Computed values

| Crystal | Functional | Remark | Energy of reaction with all species adsorbed separately [eV] |
|---|---|---|---|
| SiCl<sub>3</sub>N(C(CH<sub>3</sub>)(NCH(CH<sub>3</sub>)<sub>2</sub>))(CH(CH<sub>3</sub>)<sub>2</sub>)* → SiCl<sub>2</sub>N(C(CH<sub>3</sub>)(NCH(CH<sub>3</sub>)<sub>2</sub>))(CH(CH<sub>3</sub>)<sub>2</sub>)* + Cl* on the Ni/Si-terminated NiSi(111) surface | optB88-vdW//rev-vdW-DF2 | not checked against measurements; a lower, chelated state may have been missed | -1.63 |